bare β-Si3N4(0001), N atom (bonded to 2 C, and to Si of the surface) of intact adsorbed pyridine, coverage 0.67 per nm² by r2SCAN ΔSCF on r2SCAN+rVV10 geometries (remark: its lab check passed, but had no case like this; the surface is metastable, as it has a lower form) -> N 1s binding energy (referenced to the vacuum level of the adsorbate-free surface, calibrated to one measured line) 403.67 eV, N 1s binding energy shift relative to the substrate peak 1.03 eV, N 1s core-level shift excluding final-state screening, relative to the same line of the substrate 0.72 eV, core-hole screening contribution to the N 1s BE shift relative to the substrate signal 0.31 eV